Ba2YS3 (space group P-3m1, no. 164) by DFT-r2SCAN -> a 4.232 Å, unit cell dimension c 10.86 Å, calculated density 4.532 g/cm3, ⟨d_NN⟩ 2.977 Å, shortest nearest-neighbor distance 2.844 Å
RbMgRhCl6 (space group P312, no. 149) by DFT-HSE06 -> a 6.313 Å, unit cell dimension c 7.451 Å